Calculated properties

Within PET-OMat-S (machine-learned potential), CdZn3S3Se (Cm) is found to have a Hill shear modulus of 26.02 GPa, a Hill-averaged Young's modulus of 68.27 GPa, a Poisson's ratio (Hill) of 0.312, a longitudinal sound speed in the polycrystalline material of 4.615 km s⁻¹, an aggregate shear-wave velocity VS of 2.414 km s⁻¹ and an elastic Debye temperature θD of 284.8 K.
Ru substituting for Cu in triclinic CuWO4 (P-1) (1 in 4) was studied in GGA-PBEsol (remark: not the ground state), where its a-axis lattice constant equals 4.595 Å, its lattice parameter b equals 4.938 Å, its lattice constant c equals 5.682 Å, its average distance from the dopant site to its 4 nearest neighbors equals 1.975 Å and its relative change in volume per atom equals -2.833 %.
Within GGA-PBEsol, Ag2In(010) (Pnma) (8.4 Å thin film) is found to have a work function Φ of 4.3 eV.
Within vdW-DF-C09, TaSnSe4 (C2/m) is found to have a DOS near EF (about ±0.2 eV) of 0.397 states/eV per atom.
Within GGA-PBEsol, Zr4Nb2Fe3Zn3 (C2/m) is found to have a total magnetic moment per atom of 0.2 μB/atom.
Al2VO5(001) (Cmcm) (14.3 Å thin film) was studied in r²SCAN-L, where its total magnetic moment per atom equals 0.1 μB/atom.
A (111) film of Ti3Ga (about 9 Å thick) was studied in DFT-LDA, where its calculated bandgap equals 0.0 eV.
Within r²SCANh, MgSn3PbSe5 (Cm) (remark: doubtful: it includes the strain energy of another functional's geometry) is found to have a ΔH_mix relative to MgPb4Se5 (C2/m) and MgSn4Se5 (C2/m) of 0.533 meV/atom.
Within DFT-LDA, Y4PtZn2Al(11-20) (R-3m) (9.9 Å thin film) (remark: doubtful: it includes the strain energy of another functional's geometry) is found to have a surface formation energy of 1.4 J m⁻².
TiVAl2 (I4/mmm) was studied in r²SCAN+D3(BJ)-ATM, where its formation energy equals -0.4 eV per atom.
A Mo_{Sn} center in stannite CZTSe (on 1 of 5 sublattice sites) was studied in GGA-PBEsol, where its total magnetization of the cell equals 1.926 μB and its maximum site-projected spin moment equals 1.237 μB.
Hf2N2Se(11-20) (P6_3/mmc) (5.4 Å thin film) was studied in GGA-PBEsol, where its electron affinity equals 4.9 eV.